Calculated properties

| compound | space group | case | functional | result |
|---|---|---|---|---|
| CuNiCo | P3m1, trigonal | -3% uniaxial strain along [1-100], other dimensions held | EAM (force field) | elastic strain energy 9.830 meV atom⁻¹; uniaxial tensile stress (negative in compression) -9.736 GPa |
| WNi | P4/mmm | - | PET-OMat-S (machine-learned potential) | bulk modulus B 242 GPa |